First-principles data

[LAK on r2SCAN geometries] amorphous InGaZnO4 (cooled at 3 K/ps), Zn atom (bonded to 4 O; 2.61 Å from the defect) at interstitial H (charge +1; as a hydroxyl; nearest metals In at 2.6 Å, Zn at 2.6 Å, In at 2.6 Å, Ga at 2.7 Å and Zn at 2.9 Å) (remark: such values missed their lab check; a learned potential made the glass; includes a lasting rearrangement of the glass): C_Q(⁶⁷Zn) = 17.0 MHz